Simulation summary

compound; space group; system; method; frequency of the lowest Γ-point optical mode (negative values denote imaginary frequencies) [cm⁻¹]
Heusler AlFe₂V; -; -3% uniaxial deformation along [001]; DFT (PBEsol); 236.8
ordered HgTe₀.₅S₀.₅; P-4m2; in the Cd₂TeS lattice; DFT (PBE); 15.63